| Crystal | Symmetry | Case | Method | Result | observed |
|---|---|---|---|---|---|
| cesium sodium iridium chloride (Cs$_{2}$NaIrCl$_{6}$) | Fm$\bar{3}$m | - | DFT-PBEsol | static relative permittivity 7.0 | - |
| RbCs$_{2}$SbF$_{6}$ | R3 | - | DFT-r2SCAN | formation energy per atom -2.80 eV atom⁻¹ | - |
| zinc-blende aluminum nitride | - | (001) biaxial strain, ε = +1% | HSE03 | calculated band gap 4.20 eV | unstrained AlN (zincblende, F-43m): band gap 5.34 eV |
| Ge$_{4}$SnC$_{3}$ | P3m1 | - | GFN1-xTB (tight binding) | average volume per atom 16.0 Å^3/atom | - |